Calculated properties

S2TeY4 (No. 166) / r2SCAN+rVV10 / magnetisation 0.015 T / spin polarisation at Fermi level 50 %
Br5ClCs2Pa (No. 107) / r2SCAN+rVV10 / other spins edge below the valence band top 2.41 eV / other spins edge above the conduction band bottom 0.48 eV
Ni3InTe2 (nickel indium telluride) (No. 139) / r2SCAN meta-GGA / resistivity times mean free path along worst axis 32.9 ×10⁻¹⁶ Ω m² / spin polarisation of current 31 %
Ta-Fe-Ir compound Ta2Fe3Ir (No. 194) / r2SCAN meta-GGA / formation energy -0.24 eV per atom
C3Si3V4Zr2 (No. 15) / r2SCAN meta-GGA / states at the Fermi level 0.67 per eV per atom
AgHgIS (No. 19) / r2SCAN+rVV10 shifted to the HSE06 gap / refractive index at long wavelengths 2.40 / electronic permittivity 5.76 / refractive index at 589 nm 2.57 / birefringence at long wavelengths 0.196 / birefringence at 589 nm 0.233 / onset of direct absorption at 1 per μm 2.61 eV
BaAgF6 (P-1) / r2SCAN meta-GGA / hole mass (at 9° from [011]) 14 m_e / hole mass (at 26° from a) 25 m_e
FrCeAuS3 (francium cerium gold sulfide) (No. 63) / HSE06 hybrid DFT / calculated band gap 1.71 eV
Sc6AuSb2 (scandium gold antimonide) (No. 189) / r2SCAN meta-GGA / calculated band gap with spin-orbit coupling 0.00 eV
La3PtGa5O14 (P321) / r2SCAN meta-GGA / distance to the next valence band 0.00 eV
Fe-Pd-Au compound FePd5Au6 (No. 71) / r2SCAN meta-GGA / electrons per atom (filled shells, Fe 3d) 6.4 / band centre from the Fermi level (filled shells, Fe 3d) -4.07 eV / electrons per atom (filled shells, Pd 4d) 9.4 / band centre from the Fermi level (filled shells, Pd 4d) -2.28 eV / electrons per atom (filled shells, Au 5d) 9.7 / band centre from the Fermi level (filled shells, Au 5d) -4.36 eV
Tm2Pd2Pb (P4/mbm) / r2SCAN meta-GGA / interband ε2 (0.5 eV) 48 / interband ε2 (0.75 eV) 44 / interband ε2 (1 eV) 42 / interband ε2 (1.25 eV) 26 / interband ε2 (1.5 eV) 18 / interband ε2 (2 eV) 18